PBEsol on HSE06 geometries run on alpha-quartz silicon dioxide, Zr-Zr pair (ZrSi–ZrSi), charge -1, spin 1/2, about C1 symmetry, nucleus: O with 1 Si at 1.59 Å and 1 Zr at 1.97 Å, 4.64 Å from the atom with the most spin (remark: a lower, rearranged state exists) finished: isotropic ¹⁷O hyperfine coupling a = -16.2 MHz, axial ¹⁷O hyperfine coupling b (A∥ = a + 2b) = -3.33 MHz, quadrupole coupling eQVzz/h of ¹⁷O = -2.59 MHz, net spin on the atom (in its Voronoi cell) = 0.023 electrons
PBEsol on r2SCAN+rVV10 geometries run on anatase TiO2 with 1 La for Ti and 1 Cl for O in 16 formula units, lowest arrangement found, stress-free, space group P1, the ideal anatase cell's axes a ≤ b (remark: not checked against measurements) finished: mean Born effective charge of La along a = 4.34 e, mean Born effective charge of La along b = 4.22 e, mean Born effective charge of La along c = 5.33 e, mean Born effective charge of Ti along a = 6.11 e, mean Born effective charge of Ti along b = 5.71 e, mean Born effective charge of Ti along c = 5.17 e
r2SCAN meta-GGA run on zinc-blende ZnSe (No. 216), Ag dopant on a Zn site (AgZn), ground-state structure at each charge state q (remark: not checked against measurements) finished: transition level above valence band (0/-1) = 0.27 eV, pressure coefficient of the transition level's height above the valence band (0/-1) = 2 meV/GPa, pressure coefficient of the transition level's depth below the conduction band (0/-1) = 64 meV/GPa [observed: ZnSe (F-43m): defect level above the valence band = 431 meV (for Ag, acceptor, approximate value, photoluminescence)]
r2SCAN meta-GGA run on titanium disilicide (No. 63), freestanding 1.78-nm-thick (001)-oriented thin film, number of atomic layers: 10, T: 300 K, transport axis: [100] (remark: not checked against measurements) finished: ballistic conductance per width (Fermi level shifted by -0.2 eV) = 7.80 G₀/nm, ballistic conductance per width (Fermi level shifted by -0.1 eV) = 7.35 G₀/nm, ballistic conductance per width (Fermi level shifted by +0.1 eV) = 5.04 G₀/nm, ballistic conductance per width (Fermi level shifted by +0.2 eV) = 5.76 G₀/nm
DD-r2SCAN run on zirconium orthosilicate (No. 141), Zr monovacancy (VZr), total magnetic moment 1 μB for q = +1 and 0 μB for q = 0 (remark: such values missed their lab check) finished: emission width at 0 K (electron capture at charge +1) = 0.69 eV
r2SCAN-D4/SMD//B3LYP-D4 with no outer waters run on formation of [Ta(C3H2O4)(C3H3O4)(OH)3]⁻ and H2O from [TaO(C3H2O4)(OH)2(H2O)]⁻ and C3H4O4 in aqueous media, ligand, in any protonation state: malonate (remark: not checked against measurements, and ωB97M-V/SMD's mean absolute error on binding constants is 9.3 log units) finished: log10 of the equilibrium constant at 25 °C = 5.3
ωB97X-D3(BJ) run on reaction SiF2(CH3)(N(CH3)2) + HF → SiF3N(CH3)2 + CH4 in the gas phase finished: reaction entropy at 298 K and 1 bar = -13.1 J/(mol K), zero-point contribution to the reaction enthalpy = 4.1 kJ/mol
HSE06 on r2SCAN geometries run on MoS2, recoiling Mo atom, 2H polytype, bonded to 6 S, 150-atom cell at 0 K, at r2SCAN+rVV10's lattice, kicked along [-1 0.73 0.27 -0.02], 55° from pointing at a bonded neighbour, on a line that passes 0.8 Å from the Mo atom 3.1 Å ahead, one trajectory after a recoil of 42.8 eV (remark: not checked against measurements) finished: potential energy over the perfect crystal's (at the trajectory's highest frame) = 34.13 eV
rev-vdW-DF2 run on the reaction Sc(acac)3* → Sc(acac)2* + acac* on Al/Sc-terminated Al3Sc(111) precovered with 6.9 H per nm², 2.03 nm² cell, acac: acetylacetonate (remark: the search may have missed a lower arrangement of the layer; DFT didn't follow the whole path) finished: Sc-O distance in the transition state (breaking bond) = 2.96 Å, magnitude of the transition state's imaginary frequency (rigid slab) = 83 cm-1, net Bader charge on the adsorbate in the transition state = -2.16 e, zero-point correction to the forward barrier = -0.03 eV
r2SCAN+rVV10//rev-vdW-DF2 run on reaction Rh(EtCp)(chd)* → Rh(cyclo[C(CHCH3)CHCHCHCH])(chd)* + H* on Rh(100), chd: 1,3-cyclohexadiene (remark: the same calculation in rev-vdW-DF2 missed its lab check) finished: activation barrier from the adsorbed reactant = 0.23 eV, energy of the transition state relative to the gas-phase reactant = -2.10 eV
PBEsol ΔSCF on r2SCAN+rVV10 geometries run on bare Mo(110), C atom (bonded to H and C, and to 3 Mo of the surface; one of 2 alike) of intact adsorbed C2H2, coverage 0.89 per nm² finished: core-level C 1s binding energy (from the Fermi level, calibrated to one measured line) = 283.77 eV
r2SCAN on r2SCAN+rVV10 geometries run on silicon-rich a-SiN:H ([H] = 13 at.%, cell composition Si52N56H16), reaction Si-H + H2 → Si-H + H2 of one molecule with one Si-H bond, mean of representative bonds, n = 3 (remark: barely checked against measurements; the glass is a bond-switching model; probably about 0.2 eV too low, to judge by coupled cluster on molecules) finished: transition-state energy (relative to the free gas and the empty glass) = 2.65 eV, activation barrier (from the molecule's lowest state beside the bond) = 2.41 eV